HSE06 on r²SCAN geometries run on a-InGaZnO4, O atom (bonded to 1 In and 2 Ga; 3.89 Å from the defect) at interstitial H (charge +1; as a hydroxyl; nearest metals Zn at 2.3 Å, Ga at 2.4 Å, Zn at 2.8 Å, In at 3.0 Å and Ga at 3.1 Å) (remark: such values missed their lab check; a learned potential made the glass; the structure isn't a minimum in HSE06; includes a lasting rearrangement of the glass) finished: ¹⁷O C_Q = 6.15 MHz